First-principles data

Q: What does DFT-PBE give for trigonal SnSi2 [P-3m1] (same cell size and shape as GeSi2)?
A: The density of states within about 0.2 eV of the Fermi level is 0.065 states/eV per atom, the shear modulus (Hill average) is 34.06 GPa, the Young's modulus (Hill average) is 93.40 GPa, the elastic constant C11 is 173.7 GPa, the elastic constant C12 is 101.7 GPa and the elastic constant C13 is 83.53 GPa.

Task: estimate the DFT-PBE result for monoclinic SnSiGe2 [C2/m] (ε_biax = +1% in the (001) plane).
Answer: lattice constant a 14.02 Å, lattice constant b 4.203 Å, lattice constant c 7.188 Å, density 4.655 g/cm³, mean distance to the nearest neighbour 2.496 Å and shortest distance from Ge to its first shell of neighbours 2.424 Å

Task: estimate the DFT-PBE result for monoclinic Ga5InP6 [Cm] (ε_biax = -1.5% in the (001) plane) (remark: doubtful).
Answer: static permittivity 13.1

Task: estimate the DFT-PBEsol result for GdGa3O6 [Cm].
Answer: net moment 0.70 μB per atom